{"compound": "W2MoSi6", "space_group": "C222", "system": "+1.5% shear strain between [001] and [010]", "method": "GGA-PBEsol", "mean distance to the nearest neighbour [Å]": 2.552, "shortest distance from Si to its first shell of neighbours [Å]": 2.545, "longest distance from Si to its first shell of neighbours [Å]": 2.672}
{"compound": "MoRu2Ir2Al4", "space_group": "P3m1, #156", "system": "+3% axial strain along [0001] at fixed cross-section", "method": "r²SCAN", "mean distance to the nearest neighbour [Å]": 2.508, "shortest distance from Mo to its first shell of neighbours [Å]": 2.508, "longest distance from Mo to its first shell of neighbours [Å]": 2.723}
{"compound": "MgPd", "space_group": "Pm-3m", "system": "on the lattice of MgAu", "method": "GGA-PBE", "mean distance to the nearest neighbour [Å]": 2.860, "mean distance from the Pd site to its 8 nearest neighbours [Å]": 2.860}
{"compound": "ZrCrN2", "space_group": "P-6m2, #187", "system": "lattice fixed to that of ZrMoN2", "method": "GGA-PBEsol", "remark": "doubtful", "mean distance to the nearest neighbour [Å]": 2.170, "mean distance from the Cr site to its 6 nearest neighbours [Å]": 2.101}